{"formula": "(110) ScHfN2 surface", "sg": "#123", "case": "9.0 Å slab", "xc": "HSE06", "calculated band gap [eV]": 0.0}
{"formula": "KAgCl3", "sg": "#15", "xc": "r2SCAN", "calculated band gap [eV]": 0.0}
{"formula": "FeCo2Ni2", "sg": "#2", "xc": "SOGGA", "calculated band gap [eV]": 0.0}
{"formula": "Pt2NiZn", "sg": "I4/mmm", "xc": "HSE06", "calculated band gap [eV]": 0.0}
{"formula": "La2Pd6Zn", "sg": "P-3m1", "case": "(0001) surface, 11.7 Å film", "xc": "BEEF-vdW", "calculated band gap [eV]": 0.0}
{"formula": "NaZn2InS4", "sg": "#8", "xc": "GW (G0W0 from HSE06)", "calculated band gap [eV]": 3.1}
{"formula": "aluminum antimonide (AlSb)", "sg": "#136", "xc": "HISS+SOC", "calculated band gap [eV]": 1.3, "lab value": "AlSb (F-43m): band gap = 1.58 eV (indirect)"}
{"formula": "TlCuF3", "sg": "I4/mcm", "xc": "r²SCAN+rVV10+SOC", "calculated band gap [eV]": 0.0}
{"formula": "CaZrAs2O8", "sg": "#12", "xc": "HSE06", "calculated band gap [eV]": 5.0}
{"formula": "(0001) Ti4Al3 surface", "sg": "#176", "case": "6.7 Å slab", "xc": "HSE06", "calculated band gap [eV]": 0.0}
{"formula": "Pt2Ni3", "sg": "#139", "xc": "r2SCAN", "calculated band gap [eV]": 0.0}
{"formula": "(110) Hf3MnIr2 surface", "sg": "#123", "case": "6.9 Å slab", "xc": "PBEsol+DMFT", "calculated band gap [eV]": 0.0}